Computed values

crystal & case & method & remark & result \\
\hline
interstitial H at the coincidence interface of tetragonal MoSi2(110) with Ti(0001) & one solute atom per 0.71 nm², matched at 4:9 surface cells, rotated by 0.1°, Ti strained by 2.8% and 2.5% & RPBE & the same calculation in r2SCAN missed its lab check; an idealized interface, with no sites tried inside the Ti; the conductor would break within itself first & Rice-Wang change in work of separation per solute atom, solute on the Ti fracture surface (negative if embrittling) -0.50 eV \\
Ti atom migration along the coincidence-matched Rh(111)/TiN(111) heterointerface with N-terminated TiN & matched at 16:13 surface cells, rotated by 13.9°, TiN strained by -0.4% and -0.4% & RPBE & the same calculation in r2SCAN missed its lab check; an idealized interface & energy of substitutional Ti above the most favourable Ti configuration there 0.00 eV; relative energy of the substitutional Ti–vacancy pair on Rh sites, referenced to the most stable Ti state there 0.32 eV \\
perovskite LaLuO3 & (111) film at 0% biaxial strain, space group Pnma, pseudocubic axes a ≤ b ≤ c, single domain at 0 K and fixed strain & LDA & not checked against measurements & mean static dielectric constant ε_0 29.6; static out-of-plane permittivity 30.6; static relative permittivity along the a axis 26.6; static dielectric tensor component ε_bb 26.6; c-axis static dielectric constant 35.7 \\
hydroxylated α-Al2O3(1-102), with 4.1 terminal OH and 4.1 bridging OH per nm² & band of the bend of OH bonded to three Al (the 2nd highest in wavenumber of 4 such; one mode per cell) at the reacting site after the step O-H* + HfCl4 → O-HfCl3* + HCl, 1.2 nm² cell & r2SCAN+rVV10 & such values missed their lab check in r2SCAN+rVV10; the product may have lower forms & ν̃_harm 1126 cm⁻¹; ν̃_harm with H replaced by ²H 811 cm⁻¹ \\
hydroxylated rutile SnO2(110), with 4.7 terminal OH and 4.7 bridging OH per nm² & reaction O-H* + SnCl2 → O-SnCl* + HCl (first ligand exchange), 1.29 nm² cell & RPBE//r2SCAN+rVV10 & r2SCAN+rVV10 missed its lab check on barriers; a lower path may exist; other bonds change too; sensitive to the slab's thickness & E_a from the adsorbed state 0.97 eV; ΔE‡_overall, largest rise from any state to a subsequent one, desorption step included 0.97 eV \\
α-quartz SiO2(0001) with 9.7 F per nm², after replacing 4.2 O per nm² by 2 F each & removal of one surface atom as SiF4(g), 1.44 nm² cell & RPBE//r2SCAN+rVV10 & not checked against measurements; an upper bound & E_removal (easiest site found, any ligands from the surface) 0.50 eV \\
wurtzite GaN & complex of a Be atom occupying a Ga lattice site and the N vacancy, net spin 1 μB at charge +1 and 0 μB at charge 0 & HISS & one charge is never the lowest (negative U); such values missed their lab check & PL FWHM (0 K, electron capture, initial charge +1) 0.43 eV \\
reactant complex of the gas-phase abstraction Ru(CH2CHCH2)2(cod) + OH → Ru(cyclo[CH2CH2CHCHCH2CHCHCH])(CH2CHCH2)2 + H2O & doublet; cod: 1,5-cyclooctadiene & ωB97X-D3(BJ) & - & entropy relative to the separated reactants at 298 K and 1 bar -99.1 J/(mol K); sum of Hirshfeld charges on the atoms of the first reactant -0.02 e; net spin population (α − β) on the first reactant moiety 0.03 \\